Simulation summary

When Li2PdGa in F-43m is calculated with DFT (r2SCAN), the net spin moment is 0.00 μB/atom.
When Gd7Mo7O30 in R-3 (temperature: 300) is calculated with Boltzmann equation in r2SCAN+U (remark: without scattering by spins), the mean phonon thermal conductivity κph at room temperature calculated using r2SCAN with a Hubbard U correction is 1.63 W/m-K, the r2SCAN+U BTE phonon thermal conductivity κph in the direction of poorest heat conduction at room temperature is 1.62 W/m-K and the ratio of maximum to minimum directional lattice thermal conductivity at room temperature from the Boltzmann transport equation with r2SCAN+U is 1.01.